| Formula | Space group | Case | Theory | Electron affinity [eV] | measured |
|---|---|---|---|---|---|
| skutterudite iridium triarsenide(110) slab | - | top layer As, then 2 As, from the bulk band edges | r2SCAN | 4.1 | - |
| NaLi₃(NH₂)₄(112) slab | I4̄ | top layer LiH, then LiH and NH₂, from the bulk band edges | HSE06 | 1.0 | - |
| AgSn₂TeS₃(0001) slab | R3̄m | top layer half a plane of Sn, then Te, from the bulk band edges | r²SCAN+rVV10 | 4.8 | - |
| C₁₃H₁₃AgN₄O₃S(010) slab | P1̄ | top layer H, then 2 H and C, from the bulk band edges | HSE06 | 2.7 | - |
| BaSr(O₂)₂(010) slab | C2/m | top layer BaSr(O2)2, then BaSr(O2)2, from the bulk band edges | HSE06 | -0.2 | - |
| tantalum platinum sulfide (Ta₂Pt₃S₈) | Pbam | (010) facet, top layer S, then Pt and S, from the bulk band edges | r2SCAN | 4.9 | - |
| tricalcium aluminate (Ca₃Al₂O₆) | I4/mmm | (001) facet, top layer O, then Ca, from the bulk band edges | HSE06 | 0.9 | - |
| monoclinic lithium hexafluorotitanate(III) | - | (010) facet, top layer 3 Li, then Li₆F₁₂, from the bulk band edges | r²SCAN+U | 2.4 | - |
| Zn₂GaPN₄(001) slab | I4̄ | top layer half a plane of N, then ZnGa, from the bulk band edges | r2SCAN | 2.7 | - |
| wurtzite zinc selenide(112̄0) slab | P6₃mc | top layer ZnSe, then ZnSe, from the bulk band edges | r2SCAN | 4.0 | ZnSe (cubic, F-43m): electron affinity 4.09 eV |
| lithium magnesium ruthenium hydride (LiMg₂RuH₇) | P6₃/mmc | (101̄1) facet, top layer H (out of MgH₂), then MgH (out of MgH₂), Li (out of LiMgH₃) and 2 H, from the bulk band edges | HSE06 | 1.5 | - |
| lanthanum zirconate (La₂Zr₂O₇) | C2/m | (010) facet, top layer La, then 2 O, from the bulk band edges | HSE06 | 0.5 | - |
| zinc beryllium selenide (ZnBe₃Se₄) | P4̄3m | (100) facet, top layer half a plane of Be, then 2 Se, from the bulk band edges | HSE06 | 2.5 | - |
| magnesium mercury cadmium selenide (Mg₂HgCdSe₄) | I4̄2m | (001) facet, top layer Hg (out of HgCd), then 2 Se, from the bulk band edges | r²SCAN+rVV10 | 4.6 | - |
| indium selenide (In₂Se₅) | C2/m | (112̄) facet, top layer Se, then In, from the bulk band edges | r²SCAN+rVV10 | 4.5 | - |
| barium tungstate-II(001) slab | - | top layer O, then 2 O, from the bulk band edges | HSE06 | 1.5 | - |